Simulation summary

Compound, Symmetry, Theory, Remark, ω_max(Γ) [cm^-1]
Cd₂Hg₃S₃Se₂, R3m, Stillinger-Weber (force field), without LO-TO splitting, 368